Calculated properties

1. rhombohedral ordered Mg0.5Cd0.25Zn0.25O (space group R3m): GGA-PBE mean atomic volume 10.7 A^3/atom
2. tetragonal TaVRu2 (space group P4/mmm): GGA-PBEsol formation energy per atom -0.27 eV/atom
3. Ta2N (space group P-31m), neutral O interstitial, 27-atom cell, Ta-rich: MACE-MPA-0 (machine-learned potential) formation enthalpy -2.30 eV
4. copper (Cu), (311) surface plane, 4.3 Å slab: GGA-PBE electronic DOS in a window of about ±0.2 eV centered on the Fermi energy 0.298 states/eV per atom